LAK ΔSCF on r2SCAN geometries gives an In atom (with a share of the trapped electrons; neighbours O at 2.15, 2.22 and 2.33 Å; nearest metal Zn at 3.01 Å; 2.03 Å from the defect) at an O vacancy holding one H (charge -1; as H on metal; the missing O was bonded to 2 In and 1 Ga; nearest metals Zn at 1.7 Å, In at 2.0 Å, In at 2.5 Å, Zn at 3.0 Å and Ga at 3.5 Å) in InGaZnO4 (amorphous, quench rate = 270 K/ps) (remark: not checked against measurements; a learned potential made the glass; it may ionize in a larger cell; metals trap two of the electrons, and in HSE06 such forms are almost never as stable as charge +1; without the cell's charged background, about 0.2 eV higher per unit of positive charge) a core-electron binding energy shift ΔCEBE of In 3d from the In mean in the defect-free film of -1.00 eV.
r2SCAN ΔSCF predicts that P replacing In (P(In)) in bixbyite In2O3 [Ia-3, No. 206] (charge +2, on the In site with 6 O at 2.13 to 2.23 Å, atom: In with 6 O at 2.08 to 2.60 Å, 3.8 Å from the defect) (remark: such values missed their lab check, which had only other elements) has an In 3d XPS chemical shift vs. the equivalent site in the defect-free crystal of 0.98 eV, an In 3d BE shift referenced to the mean over In sites in the pristine host of 0.99 eV, an initial-state component of the indium 3d XPS chemical shift, referenced to the same crystallographic site in the defect-free host of 1.00 eV and a final-state contribution to the In 3d core-level shift relative to the same site in the perfect crystal of -0.02 eV.
r2SCAN ΔSCF predicts that an In atom (with a share of the trapped electrons; neighbours O at 2.13, 2.15, 2.16 and 2.44 Å; nearest metal Ga at 2.69 Å; 3.5 Å from the defect) at interstitial H (charge -1; as a hydroxyl; nearest metals Zn at 2.5 Å, In at 2.6 Å, In at 2.6 Å, Zn at 2.9 Å and Ga at 3.0 Å) in amorphous In-Ga-Zn oxide (In:Ga:Zn = 2:2:1) (remark: not checked against measurements; a learned potential made the glass; metals trap two of the electrons, and in HSE06 such forms are almost never as stable as charge +1; includes a lasting rearrangement of the glass; without the cell's charged background, about 0.2 eV higher per unit of positive charge) has a core-electron binding energy shift ΔCEBE of In 3d from the In mean in the defect-free film of -0.39 eV.